Simulation summary

When In7GaAsSb7 in P1 is calculated with BEEF-vdW, the theoretical gap between filled and empty levels is 0.000 eV.
When Ba2Ag2S2Se in C2/m is calculated with HSE, the electron effective mass is 0.29 electron masses.
We ran r²SCAN on Zr_Ru in Ru2B3 in P63/mmc (on 1 of 16 sublattice sites) and found that its substitution energy is 1.2 eV.
When the (001) surface of Mg2NF in I41/amd (5.0 Å film) is calculated with HSE, the ionization energy is 4.4 eV.